Q: What does ωB97M-V without VV10//ωB97X-D3(BJ) give for gaseous SnH3(OH) (name: trihydrido(hydroxo)tin) (remark: not checked against measurements)?
A: The mean electronic polarisability at zero frequency is 6.72 Å3.

Task: estimate the ωB97M-V without VV10//ωB97X-D3(BJ) result for gaseous CoCp(CNMe) (name: (cyclopentadienyl)(methyl isocyanide)cobalt) (remark: not checked against measurements).
Answer: mean electronic polarisability at zero frequency 18.1 Å3

Q: What does ωB97M-V without VV10//ωB97X-D3(BJ) give for gaseous GeH2(NCMe) (name: (acetonitrile)dihydridogermanium) (remark: not checked against measurements)?
A: The mean electronic polarisability at zero frequency is 11.2 Å3.

Q: What does ωB97M-V without VV10//ωB97X-D3(BJ) give for gaseous BMe2(OEt) (name: ethoxydimethylborane) (remark: not checked against measurements)?
A: The mean electronic polarisability at zero frequency is 10.5 Å3.

Task: estimate the ωB97M-V without VV10//ωB97X-D3(BJ) result for gaseous OsF3 (name: osmium trifluoride) (remark: not checked against measurements).
Answer: mean electronic polarisability at zero frequency 5.76 Å3

Q: What does ωB97M-V without VV10//ωB97X-D3(BJ) give for gaseous ZnBr (name: zinc monobromide) (remark: not checked against measurements)?
A: The mean electronic polarisability at zero frequency is 8.43 Å3.

Task: estimate the ωB97M-V without VV10//ωB97X-D3(BJ) result for gaseous Ru(dmbd)(CO)2 (name: dicarbonyl(2,3-dimethylbutadiene)ruthenium) (remark: not checked against measurements).
Answer: mean electronic polarisability at zero frequency 20.5 Å3

Q: What does ωB97M-V without VV10//ωB97X-D3(BJ) give for gaseous Ni(PF3)3 (name: tris(trifluorophosphine)nickel) (remark: not checked against measurements)?
A: The mean electronic polarisability at zero frequency is 15.0 Å3.

Q: What does ωB97M-V without VV10//ωB97X-D3(BJ) give for gaseous SnH(OMe)3 (name: hydridotrimethoxotin) (remark: not checked against measurements)?
A: The mean electronic polarisability at zero frequency is 12.9 Å3.

Task: estimate the ωB97M-V without VV10//ωB97X-D3(BJ) result for gaseous InHMe (name: hydrido(methyl)indium) (remark: not checked against measurements).
Answer: mean electronic polarisability at zero frequency 9.48 Å3

Q: What does ωB97M-V without VV10//ωB97X-D3(BJ) give for gaseous CuCl(thf) (name: chloro(tetrahydrofuran)copper) (remark: not checked against measurements)?
A: The mean electronic polarisability at zero frequency is 13.3 Å3.

Task: estimate the ωB97M-V without VV10//ωB97X-D3(BJ) result for gaseous BH3(OMe2) (name: (dimethyl ether)trihydridoboron) (remark: not checked against measurements).
Answer: mean electronic polarisability at zero frequency 7.62 Å3

Q: What does ωB97M-V without VV10//ωB97X-D3(BJ) give for gaseous RhCp(CO)(PH3) (name: carbonyl(cyclopentadienyl)(phosphine)rhodium) (remark: not checked against measurements)?
A: The mean electronic polarisability at zero frequency is 19.4 Å3.

Task: estimate the ωB97M-V without VV10//ωB97X-D3(BJ) result for gaseous Rh(SiH3)(CO)3 (name: tricarbonyl(silyl)rhodium) (remark: not checked against measurements).
Answer: mean electronic polarisability at zero frequency 16.6 Å3

Q: What does ωB97M-V without VV10//ωB97X-D3(BJ) give for gaseous ZrCl3 (name: zirconium trichloride) (remark: not checked against measurements)?
A: The mean electronic polarisability at zero frequency is 12.7 Å3.

Task: estimate the ωB97M-V without VV10//ωB97X-D3(BJ) result for gaseous Zr(NMe2)2(OH)2 (name: bis(dimethylamido)dihydroxozirconium) (remark: not checked against measurements).
Answer: mean electronic polarisability at zero frequency 18.1 Å3

Task: estimate the ωB97M-V without VV10//ωB97X-D3(BJ) result for gaseous Rh(hfac) (name: (hexafluoroacetylacetonato)rhodium) (remark: not checked against measurements; a ground state's spin is unsure).
Answer: mean electronic polarisability at zero frequency 15.3 Å3

Q: What does ωB97M-V without VV10//ωB97X-D3(BJ) give for gaseous ZnHMe (name: hydrido(methyl)zinc) (remark: not checked against measurements)?
A: The mean electronic polarisability at zero frequency is 6.07 Å3.

Q: What does ωB97M-V without VV10//ωB97X-D3(BJ) give for gaseous HfEt (name: ethylhafnium) (remark: not checked against measurements)?
A: The mean electronic polarisability at zero frequency is 17.3 Å3.

Task: estimate the ωB97M-V without VV10//ωB97X-D3(BJ) result for gaseous IrO2Br2 (name: dibromodioxoiridium) (remark: not checked against measurements).
Answer: mean electronic polarisability at zero frequency 13.2 Å3

Q: What does ωB97M-V without VV10//ωB97X-D3(BJ) give for gaseous InMe2(NEtMe) (name: (ethylmethylamido)dimethylindium) (remark: not checked against measurements)?
A: The mean electronic polarisability at zero frequency is 16.7 Å3.

Task: estimate the ωB97M-V without VV10//ωB97X-D3(BJ) result for gaseous AlOF (name: fluorooxoaluminium) (remark: not checked against measurements).
Answer: mean electronic polarisability at zero frequency 4.49 Å3

Q: What does ωB97M-V without VV10//ωB97X-D3(BJ) give for gaseous AlBr3(CO) (name: tribromo(carbonyl)aluminium) (remark: not checked against measurements)?
A: The mean electronic polarisability at zero frequency is 15.0 Å3.

Task: estimate the ωB97M-V without VV10//ωB97X-D3(BJ) result for gaseous FeF(CO)3 (name: tricarbonylfluoroiron) (remark: not checked against measurements; a ground state's spin is unsure).
Answer: mean electronic polarisability at zero frequency 11.7 Å3

Q: What does ωB97M-V without VV10//ωB97X-D3(BJ) give for gaseous SiH2(NHtBu)2 (name: bis(tert-butylamino)silane (BTBAS)) (remark: not checked against measurements)?
A: The mean electronic polarisability at zero frequency is 21.2 Å3.

Q: What does ωB97M-V without VV10//ωB97X-D3(BJ) give for gaseous WS (name: tungsten monosulfide) (remark: not checked against measurements; a ground state's spin is unsure)?
A: The mean electronic polarisability at zero frequency is 13.8 Å3.

Q: What does ωB97M-V without VV10//ωB97X-D3(BJ) give for gaseous NbCl5(AsH3) (name: (arsine)pentachloroniobium) (remark: not checked against measurements)?
A: The mean electronic polarisability at zero frequency is 23.1 Å3.

Q: What does ωB97M-V without VV10//ωB97X-D3(BJ) give for gaseous AsO2F (name: fluorodioxoarsenic) (remark: not checked against measurements)?
A: The mean electronic polarisability at zero frequency is 5.04 Å3.

Task: estimate the ωB97M-V without VV10//ωB97X-D3(BJ) result for gaseous AlMe2(NSi2H6) (name: (disilylamido)dimethylaluminium) (remark: not checked against measurements).
Answer: mean electronic polarisability at zero frequency 16.3 Å3

Task: estimate the ωB97M-V without VV10//ωB97X-D3(BJ) result for gaseous PCl2(NCO) (name: dichloro(isocyanato)phosphine) (remark: not checked against measurements).
Answer: mean electronic polarisability at zero frequency 11.5 Å3

Q: What does ωB97M-V without VV10//ωB97X-D3(BJ) give for gaseous SiH (name: silylidyne radical) (remark: not checked against measurements)?
A: The mean electronic polarisability at zero frequency is 6.24 Å3.

Task: estimate the ωB97M-V without VV10//ωB97X-D3(BJ) result for gaseous Ir(SiH3)(CO)3 (name: tricarbonyl(silyl)iridium) (remark: not checked against measurements).
Answer: mean electronic polarisability at zero frequency 17.1 Å3